Computed values

compound & space group & theory & remark & result \\
\hline
RuMnO₄ (ruthenium manganese oxide) & Pmmm & PBEsol & - & maximum distance from Ru to its first-shell neighbors 1.945 Å \\
intermetallic LiEuSn & P6₃mc & PBE+U & - & highest spin moment of any atom 6.760 Bohr magnetons \\
KErH₂ (potassium erbium hydride) & P3̄m1 & PBEsol & doubtful & cell volume per atom 20.0 Å³ per atom \\
CoNi₂Si₆ (cobalt nickel silicide) & Immm & MACE-MPA-0 (machine-learned potential) & - & formation enthalpy -0.42 eV atom⁻¹ \\